Simulation summary

clean GaAs(110), surface Ga atom (bonded to 3 As, and to O of the adsorbate; 0.4 Å below the adsorbate-free surface's top heavy atom) beside intact adsorbed hexafluoroacetylacetone (enol), coverage 0.74 per nm² by HSE06 ΔSCF on r²SCAN+rVV10 geometries (remark: its lab check passed, but had no case like this; its calibration, in a metal, may not carry over) => Ga 2p3/2 core ionization energy (relative to the vacuum level of the surface with no adsorbate, calibrated using one experimental peak) 1121.86 eV